Computed values

In3Zn3Sc2 in Pmmm, no. 47 by r2SCAN => calculated band-gap energy 0.00 eV
Rb2PoTe3O12 in R-3m, no. 166 by r2SCAN => calculated minimum direct band gap with spin-orbit coupling 2.37 eV
MoPa2CoO8 in I-4, no. 82 by r²SCAN+U => total magnetic moment per atom 0.08 Bohr magnetons per atom
Rh5MgY2B2 in P4/mbm, no. 127 by r2SCAN => real part of the dielectric function at 633 nm 0.67, ε2 at 633 nm 20
Ag2S2O7 (silver pyrosulfate) in P-1, no. 2 by HSE06 => calculated smallest direct gap 4.55 eV, calculated fundamental gap including spin–orbit effects 4.16 eV
C10H10Cl2N2 in C2/c by HSE06 => calculated smallest direct gap 2.98 eV, calculated fundamental gap including spin–orbit effects 2.95 eV
Ru4CaSi2 in Cmmm, no. 65 by r2SCAN => electronic DOS at the Fermi energy 0.31 per eV per atom
SrAg2HgBr6 in R3 by r²SCAN+rVV10 shifted to the HSE06 gap => refractive index for 589 nm light polarised normal to the c axis 2.19, refractive index n in the crystallographic c direction at λ = 589 nm 2.18